Calculated properties

At the LAK on r²SCAN geometries level, a Zn atom (bonded to 4 O; to 5 O without the defect; 2.07 Å from the defect) at an O vacancy (charge 0; the missing O was bonded to 1 In, 1 Ga and 2 Zn; nearest metals Zn at 2.1 Å, Ga at 2.2 Å, In at 2.3 Å, Zn at 2.4 Å and Zn at 3.0 Å) in a-InGaZnO₄ at a low density of 4.75 g/cm³ (remark: such values missed their lab check; a learned potential made the glass) shows a ⁶⁷Zn quadrupolar coupling constant C_Q of -19.5 MHz.